Formula, Space group, Functional, Result
KAlSeS, C2, GGA-PBEsol, formation energy -1.18 eV/atom
Fe2Co3Mn, P4mm, r²SCAN+rVV10, density of states within about 0.2 eV of the Fermi energy 0.632 states/eV per atom; spin polarization near the Fermi level -53.74 %; largest on-site spin moment 3.563 Bohr magnetons